Calculated properties

Q: What does GFN1-xTB (tight binding) give for AlGa3In6P10 (C2)?
A: The bulk modulus is 71 GPa.

Task: estimate the r²SCAN result for Rb(Sr) in O5SrTiV (C2/c) (on 1 of 4 sublattice sites) (remark: doubtful: the cells may differ in a second way, such as a distortion that only some of them made, so their differences needn't come from the stated change).
Answer: lattice constant a 6.927 Å, lattice constant b 9.281 Å, mean distance from the doped site to its 7 nearest neighbours 2.764 Å and change in volume per atom 3.034 %

Q: What does rev-vdW-DF2 give for Ca6Cl6OS2 (P-31m) (remark: doubtful: it includes the strain energy of another functional's geometry)?
A: The energy of formation is -2.54 eV/atom.

Task: estimate the MS-PBEl result for neutral Mn(Co) in CoFe4Mn (P3m1) (54-atom cell, μ_i = μ_i(pure element)) (remark: doubtful: it includes the strain energy of another functional's geometry).
Answer: defect formation energy -0.26 eV

Task: estimate the HSE result for titanium(II) fluoride (Fm-3m).
Answer: computed band gap 2.79 eV

Q: What does GGA-PBEsol give for neutral Ce(Al) in AlCeH2Ir (P63/mmc) (supercell size: 30 atoms)?
A: The density of states within about 0.4 eV of the Fermi level is 1.656 states/eV per atom and the largest spin moment on one atom is 0.000 μB.

Task: estimate the WC result for Hf3N (P6322).
Answer: density of states within about 0.4 eV of the Fermi level 0.549 states/eV per atom

Task: estimate the HSE result for RbTlAu2I4 (I222).
Answer: volume 43.6 Å³/atom

Q: What does DFT-LDA give for the (001) surface of Br3InMg (Pnma) (slab thickness = 15.1 Å) (remark: doubtful: it includes the strain energy of another functional's geometry)?
A: The surface energy is 0.16 J/m2.

Task: estimate the PET-OMAD-S (machine-learned potential) result for neutral V(Al) in Al3RuTi2 (P63/mmc) (36-atom cell, μ_i = μ_i(pure element)).
Answer: defect formation energy 2.40 eV

Task: estimate the HSE result for Ga(Al) in AlAsCdSe (R3m) (on 1 of 7 sublattice sites).
Answer: computed widest gap near the Fermi level 1.826 eV and computed gap between filled and empty levels 1.826 eV

Q: What does r²SCAN give for Ge2PbSi5 (Fmm2)?
A: The volume is 22.7 Å³/atom.

Task: estimate the HSE result for the (11-20) surface of Bi2CdK4 (R-3m) (slab thickness = 15.2 Å).
Answer: computed smallest direct gap 0.607 eV

Q: What does PBEsol+DMFT give for Ni3V2 (Cmcm)?
A: The largest lasting moment of a d shell in the paramagnet is 0.561 μB, the largest instantaneous moment of a d shell is 1.979 μB and the mass enhancement of the quasiparticles is 1.602.

Q: What does GGA-PBEsol give for the (010) surface of Ag4Au3 (Immm) (slab thickness = 10.2 Å)?
A: The computed band gap is 0.00 eV.

Task: estimate the r2SCAN+SOC result for neutral B(V) in B3TaV (Cmcm) (supercell size: 50 atoms).
Answer: density of states within about 0.4 eV of the Fermi level 0.298 states/eV per atom

Q: What does HSE give for neutral V(Ge) (site 2 of 13) in Ge13Sn (P1) (supercell size: 28 atoms, chemical potential limit: Sn-rich) (remark: doubtful: it includes the strain energy of another functional's geometry)?
A: The defect formation energy is 3.02 eV.

Q: What does DFT-LDA give for Sb(Te) (next to 3 Ga) in a sheet of Ga4In2S3Te3 (on 1 of 9 sublattice sites) (remark: doubtful)?
A: The work function is 5.59 eV.

Task: estimate the DFT-LDA result for neutral Sn(Mn) in BaMn2Sn2 (I4/mmm) (25-atom cell, μ_i = μ_i(pure element)) (remark: doubtful: it includes the strain energy of another functional's geometry).
Answer: defect formation energy -0.67 eV

Q: What does r²SCAN give for Cu(Ag) in AgLa3Mg2 (P4/mmm) (on 1 of 4 sublattice sites)?
A: The substitution energy is 0.40 eV.

Task: estimate the r²SCAN result for Ni(Ir) in IrPtSn4 (P4/mmm) (on 1 of 4 sublattice sites).
Answer: density of states within about 0.4 eV of the Fermi level 0.292 states/eV per atom

Task: estimate the HSE result for AuMoV2 (P4/mmm) (remark: doubtful: it includes the strain energy of another functional's geometry).
Answer: energy of formation 0.00 eV/atom

Q: What does optB88-vdW give for the (001) surface of CuO8P2Sr2 (C2/m) (slab thickness = 6.3 Å) (remark: not the ground state)?
A: The net moment is 0.08 μB/atom.

Q: What does MACE-MPA-0 (machine-learned potential) give for the (010) surface of CdSnO3 (P21/m) (8.1 Å film)?
A: The surface energy is 1.02 J/m2.